First-principles data

Calculations on tetragonal Co2NiIn3 [P4/mmm, No. 123] with MS1 yield a density of states within about 0.4 eV of the Fermi level of 0.541 states/eV per atom, a spin polarisation near the Fermi level of -33.74 % and a largest spin moment on one atom of 1.160 μB.

Calculations on CrAu5 [Pm] with HSEsol yield a density of states within about 0.4 eV of the Fermi level of 0.251 states/eV per atom and a largest spin moment on one atom of 4.012 μB.

Calculations on ZrSnPt3Se10 [P3m1] with LDA yield a density of states within about 0.4 eV of the Fermi level of 0.200 states/eV per atom.

Calculations on AgGaTe2 [R3m] with mBEEF yield a density of states within about 0.4 eV of the Fermi level of 0.236 states/eV per atom.